First-principles data

lone ruthenium adatom on suspended monolayer 1H-WS2 with one oxygen dopant replacing an S atom of the upper face by rev-vdW-DF2 on r2SCAN+rVV10 geometries (remark: the same calculation in r2SCAN+rVV10 missed its lab check) -> binding energy at the global-minimum site with respect to the free atom, positive if bound 2.87 eV, ETS (through-sheet penetration, free atom = 0) 0.75 eV, relative energy of the deepest site (zero: adatom on pristine sheet) 0.00 eV, energy relative to an adatom on the pristine sheet at the transition state for passing through 3.63 eV
cobalt monosilicide (CoSi) in P213, freestanding 1.75 nm (100) film, 32 atomic layers, both faces Co/Si-terminated and cut 0.87 Å above the next Co/Si layer, 300 K, current along the less conductive in-plane <100> axis by PBEsol on rescaled r2SCAN geometries (remark: not checked against measurements; functionals differ widely on its moments) -> ballistic conductance per unit width for a Fermi level shift of -0.2 eV 5.18 G₀/nm, ballistic conductance per unit width for a Fermi level shift of -0.1 eV 4.21 G₀/nm, ballistic conductance per unit width for a Fermi level shift of +0.1 eV 5.00 G₀/nm, ballistic conductance per unit width for a Fermi level shift of +0.2 eV 4.20 G₀/nm
amorphous mixed oxide of indium, gallium and zinc in the atomic proportions 2:1:1, O atom (neighbours Ga at 1.90 Å (which has 4 O), In at 2.11 Å (4 O), In at 2.17 Å (5 O); 2.47 Å from the defect) at an O vacancy (charge +1; the missing O was bonded to 3 In and 1 Zn; nearest metals In at 2.1 Å, Zn at 2.2 Å, In at 2.2 Å, In at 2.6 Å and Ga at 3.3 Å) by HSE06 on r2SCAN geometries (remark: not checked against measurements; a learned potential made the glass; it may ionize in a larger cell; this form is never the stable one in HSE06) -> isotropic ¹⁷O hyperfine constant a_iso -100 MHz, ¹⁷O HFC tensor principal value of least magnitude -94.0 MHz, intermediate-magnitude principal value of the ¹⁷O hyperfine tensor -95.0 MHz, ¹⁷O hyperfine tensor eigenvalue of greatest magnitude -111 MHz
aqueous conversion of [SiO(C2H3NO2)(OH)2]²⁻ (tetrahedral, singlet, ligand bound by 1 O on N) to [Si(C2H3NO2)(OH)4]²⁻ (trigonal bipyramidal, singlet, ligand bound by 1 O on N), balanced by liquid water; ligand, in any protonation state: acetohydroxamate by PBE0-D3(BJ)/SMD//B3LYP-D4 with no outer waters (remark: not checked against measurements) -> ΔG⦵ at 25 °C 9.5 kJ/mol
aqueous-phase Si–C scission by HF in the Si(OH)3-CH(SiH3)2 cluster model of SiC or SiCO, 3 further explicit waters, etchant at 1 mol/L, associative path by r2SCAN-D4/SMD//B3LYP-D4 (remark: this method missed its lab check) -> effective activation Gibbs energy at 25 °C (maximum rise above the lowest preceding minimum, reactants included) 121.8 kJ/mol, decadic logarithm of the Eyring–Polanyi rate per bond in s⁻¹ at 25 °C with etchant at 1 mol dm⁻³ -8.5
NH3 adsorbed on bare Ir(111), coverage 0.98 per nm², intact by RPA@PBEsol//r2SCAN+rVV10 (remark: this method missed its lab check) -> adsorption energy E_ads (negative = exothermic) -1.17 eV
free-standing Hf0.5Zr0.5O2 slab (parent phase: monoclinic P21/c, orientation: (011), cation layers: 16), Hf and Zr in alternate planes, bare by one-shot HSE06 on r2SCAN+rVV10 orbitals and geometries (remark: not checked against measurements) -> surface formation energy (mean of both faces) 1.54 J/m2, energy with respect to the bulk monoclinic (P21/c) phase 226.5 meV per cation
HCl adsorbate on the clean (0001) surface of rhenium, coverage 0.95 per nm², intact by r2SCAN+rVV10 (remark: at best metastable, as a reacted form is lower in r2SCAN+rVV10) -> Bader charge on the adsorbate (net, positive for electron loss) 0.02 e, adsorption-induced work function change -0.46 eV
zinc blende AlN with Zn on 16.7% of the cation sites and Ta on 8.33% of the cation sites, stress-free, one quasi-random Al36Zn8Ta4N48 cell by r2SCAN+rVV10 -> average volume per cation 21.91 Å³
conversion of adsorbed CH3N(CH3)CH2CHN(CH3)CH3 and adsorbed oxygen into adsorbed CH3N(CH3)CH2CN(CH3)CH3 and adsorbed OH on Ni(111) by RPBE//rev-vdW-DF2 -> E_act vs. separately adsorbed reactants 1.34 eV
Lu-doped zinc-blende AlN (4.17% of cations replaced), stress-free, one quasi-random Al46Lu2N48 cell by r2SCAN+rVV10 (remark: the same calculation in HSE06 missed its lab check) -> calculated band gap Eg (counting any defect levels) 3.77 eV
gaseous GeMe3(O2CH), name: (formato)trimethylgermane by PBE0-D3(BJ)//ωB97X-D3(BJ) (remark: not checked against measurements) -> ionization energy without geometry relaxation 9.99 eV, AIE 9.03 eV
β-Si3N4(0001) surface with 6.0 NH2 and 6.0 NH groups per nm², C atom (in C7H13HfN2; bonded to H, 2 C and Hf; one of 5 alike) of the adsorbed product of the step N-Hf(C5H5)(NMe2)2* + NH3 → N-Hf(C5H5)(NH2)(NMe2)* + HNMe2 (earlier: HfCp(NMe2)3 binds at N-H and loses NMe2 as HNMe2), coverage 0.67 per nm² by r2SCAN ΔSCF on r2SCAN+rVV10 geometries (remark: its lab check passed, but had no case like this; the product may have lower forms) -> C 1s XPS binding energy referred to the vacuum level of the surface before adsorption and calibrated to a single measured peak 288.97 eV
polar Pca2_1 Hf0.5Zr0.5O2(001) slab between the (110) faces of two tungsten electrodes shorted together, 8 cation planes thick, ordered alloy, bcc W strained to fit the film, abrupt single-domain model, polarization counted from cubic fluorite, with Nb in place of all the outermost cations and 1/2 O added for each outermost cation at its top interface, polarized away from the top interface by TASK on r2SCAN+rVV10 geometries (remark: not checked against measurements) -> electric field in the film perpendicular to the interfaces (positive in the polarisation direction) 1.2 MV/cm
N substituting for O in a Ti3AlC(001)/monoclinic HfO2(001)/Ti3AlC(001) stack, 8.7 Å from the electrode's outer plane at interface 1, in the monoclinic HfO2, at a site bonded to 3 Hf, 7.5×10¹³ per cm² by HSE06 hybrid DFT (remark: one site in one model; run without spin; not checked against measurements) -> formation energy with EF at the electrode Fermi level, relative to N2 and O2 molecules 2.85 eV
copper (Cu) in Fm-3m, cleavage along the (210) plane by r2SCAN meta-GGA (remark: this method missed its lab check; leaves out plastic flow and lattice trapping) -> minimum Griffith mode-I fracture toughness over crack-front directions 0.77 MPa m^0.5, Griffith fracture toughness K_Ic (max. over crack front orientations) 0.83 MPa m^0.5
amorphous indium zinc oxide with an atomic In:Zn ratio of 1:1, O atom (bonded to 4 In; 3.12 Å from the defect) at interstitial H (charge -1; as H on metal; nearest metals In at 1.8 Å, In at 2.0 Å, In at 2.9 Å, In at 2.9 Å and In at 3.0 Å) by r2SCAN meta-GGA (remark: such values missed their lab check; a learned potential made the glass; usually not the lowest form at this charge) -> ¹⁷O quadrupolar coupling constant C_Q -2.50 MHz, EFG asymmetry parameter η 0.39
amorphous indium gallium oxide with an atomic In:Ga ratio of 1:1, H atom (of a hydroxyl; nearest O at 0.987 and 1.76 Å; its O has Ga at 1.87 Å (which has 4 O), Ga at 2.22 Å (4 O), In at 2.36 Å (6 O)) at interstitial H (charge -1; as a hydroxyl; nearest metals Ga at 2.4 Å, Ga at 2.5 Å, In at 2.7 Å, In at 2.7 Å and Ga at 2.7 Å) by r2SCAN meta-GGA (remark: such values missed their lab check, which had only other elements; a learned potential made the glass; metals trap two of the electrons, and in HSE06 such forms are almost never as stable as charge +1; includes a lasting rearrangement of the glass) -> nuclear quadrupole coupling constant C_Q of ²H 0.228 MHz, EFG asymmetry parameter η 0.02
the gas-phase reaction SnHCl3 → SnHCl2 + Cl by a collision-limit estimate on r2SCAN-D4//PBE0-D3(BJ) (remark: not checked against measurements) -> upper-limit estimate of log10(k∞ / s⁻¹) at T = 200 °C -22.1, upper-limit estimate of log10(k∞ / s⁻¹) at T = 300 °C -15.2, upper-limit estimate of log10(k∞ / s⁻¹) at T = 400 °C -10.4
Lu6MoSb2 in P-62m, r2SCAN structure by r2SCAN with spin–orbit coupling + Boltzmann transport with a constant relaxation time (remark: the same calculation in r2SCAN missed its lab check on Hall coefficients for a constant mean free path; without dispersion, so weakly bound layers or chains may lie too far apart; a component's sign depends on the scattering that is assumed; so anisotropic that a polycrystal's value can lie far from the mean) -> low-field Hall coefficient R0 for H ∥ a at T = 295 K -99.2 ×10⁻¹⁰ m³/C, ordinary weak-field Hall coefficient at 295 K with the field along the c axis (negative for electron-like carriers) -16.6 ×10⁻¹⁰ m³/C, orientationally averaged weak-field ordinary Hall coefficient at 295 K -71.7 ×10⁻¹⁰ m³/C
1L-MoS2 after S → F exchange of 1.4 S per nm², 1.40 nm² cell by HSE06//r2SCAN+rVV10 -> shift of the vacuum level from the unmodified surface, relative to the potential deep in the slab 0.08 eV
SnF(OH)2 → Sn(OH)2 + F (gas phase) by ωB97M-V//ωB97X-D3(BJ) (remark: not checked against measurements) -> bond dissociation energy (BDE) at 0 K 2.88 eV
low quartz (silicon dioxide), Fe incorporated on the Si sublattice (Fe_Si), charge 0, spin 2, about C2 symmetry, nucleus: O with 1 Si at 1.62 Å and 1 Fe at 1.76 Å, 1.76 Å from the atom with the most spin, mean of 2 alike by r2SCAN on HSE06 geometries -> nuclear quadrupole coupling constant of ¹⁷O -4.24 MHz, spin density integrated over the atom's Voronoi cell 0.159 electrons
wurtzite-type GaN with zinc substituted on 16.7% and zirconium on 16.7% of the cation sites, stress-free, one quasi-random Ga32Zn8Zr8N48 cell, uniform polarization reversal through the layered hexagonal structure by GGA-PBEsol (remark: the same calculation in r2SCAN+rVV10 missed its lab check; real films switch at far lower fields) -> forward intrinsic coercive field (maximum-slope estimate from the switching path) 22.3 MV/cm, intrinsic coercive field from max. dE/dP along the path, backward switching 23.3 MV/cm